formula & space group & system & functional & result \\
\hline
KGaGeSeS3 & P1 & - & HSE06 & CBM effective mass 0.47 mₑ \\
Ti2PdSb3 & P-4m2 & - & HSE06 & lowest q = 0 optical phonon frequency ν_opt (minus sign if imaginary) 51.47 cm-1 \\
MgScAu2 & P6_3/mmc & - & r²SCAN & density of states within about 0.2 eV of the Fermi energy 0.613 states/eV per atom; total-energy difference E − E_Fm-3m 47.31 meV/atom \\
LaIn2BiTe3S & Pm & - & PBEsol & G_Hill 12.66 GPa; modulus of elasticity (Hill average) 32.72 GPa; Γ-point frequency of the computational cell's topmost phonon branch 223.8 cm-1; Poisson's ratio νH in the Hill approximation 0.292; longitudinal sound speed in the polycrystalline material 2.602 km s⁻¹; isotropic aggregate VS 1.410 km s⁻¹ \\
MgZn3Se2Te2 & P3m1 & P = 8 GPa & TASK & theoretical energy band gap 2.49 eV \\
GePb8C & R3m & - & HSE12 & cell volume per atom 34.5 Å3/atom \\
MgCN2 (magnesium cyanamide) & P6_3/mmc & - & r²SCAN & cell volume per atom 10.8 Å3/atom \\
BiGaO3 & Cm & - & HSE06 & cell parameter a 5.264 Å; b-axis length 5.232 Å; lattice constant c 4.793 Å; calculated density 8.232 g cm⁻³; mean nearest-neighbor separation 1.948 Å; β (conventional cell) 93.33 degrees \\